First-principles data

We ran r²SCAN+U on NaCo(CO3)(PO4) (space group P21) and found that its Co 3d PDOS per atom integrated over occupied states is 6.9, its centre of gravity of the occupied Co 3d states with respect to the top of the valence band is -3.43 eV, its C 2p PDOS per atom integrated over occupied states is 1.4, its centre of gravity of the occupied C 2p states with respect to the top of the valence band is -5.39 eV, its P 3p PDOS per atom integrated over occupied states is 1.0 and its centre of gravity of the occupied P 3p states with respect to the top of the valence band is -5.14 eV.
We ran r²SCAN+U on Li<sub>5</sub>Cu(PO<sub>4</sub>)(P<sub>2</sub>O<sub>7</sub>) (space group P-1, no. 2) and found that its Cu 3d PDOS per atom integrated over occupied states is 9.2, its centre of gravity of the occupied Cu 3d states with respect to the top of the valence band is -3.46 eV, its P 3p PDOS per atom integrated over occupied states is 1.1, its centre of gravity of the occupied P 3p states with respect to the top of the valence band is -5.25 eV, its O 2p PDOS per atom integrated over occupied states is 5.1 and its centre of gravity of the occupied O 2p states with respect to the top of the valence band is -2.99 eV.
We ran r²SCAN+rVV10 on TlLaSiS<sub>4</sub> (space group P2<sub>1</sub>, no. 4) and found that its Si 3p PDOS per atom integrated over occupied states is 2.2, its S 3p PDOS per atom integrated over occupied states is 4.7 and its centre of gravity of the occupied S 3p states with respect to the top of the valence band is -1.82 eV.
We ran DFT (r2SCAN) on Ba<sub>2</sub>ScF<sub>8</sub> (space group C2/m, no. 12) and found that its Ba 5p PDOS per atom integrated over occupied states is 5.9, its centre of gravity of the occupied Ba 5p states with respect to the top of the valence band is -8.34 eV, its Sc 3d PDOS per atom integrated over occupied states is 1.0, its centre of gravity of the occupied Sc 3d states with respect to the top of the valence band is -2.33 eV, its F 2p PDOS per atom integrated over occupied states is 5.6 and its centre of gravity of the occupied F 2p states with respect to the top of the valence band is -1.44 eV.